DFT results

Q: What does r2SCAN give for TcAlSi (#107)?
A: The cell volume per atom is 13.3 Å³ per atom.

Q: What does r2SCAN+rVV10 give for Tl2Sb3Te6 (C2/m)?
A: The cell volume per atom is 33.7 Å³ per atom.

Q: What does r2SCAN give for Ac$_{2}$AuO$_{2}$ (#139)?
A: The cell volume per atom is 23.6 Å³ per atom.

Task: estimate the r2SCAN result for KNaSmTaO5 (P4/nmm).
Answer: cell volume per atom 14.8 Å³ per atom